DFT results

The vacancy–vacancy complex (V$_{\mathrm{O}}$–V$_{\mathrm{O}}$) in B4 zinc monoxide (charge +1, spin 1/2, about C1 symmetry, nucleus: Zn with 3 O at 1.95 to 1.97 Å, 5.58 Å from the atom with the most spin) was studied in HSE06 (remark: this charge is never the stable one; the isotropic part lacks core polarization), where its isotropic hyperfine coupling constant of ⁶⁷Zn equals 34.5 MHz and its axial hyperfine parameter b(⁶⁷Zn) (where A∥ = a + 2b) equals 1.53 MHz.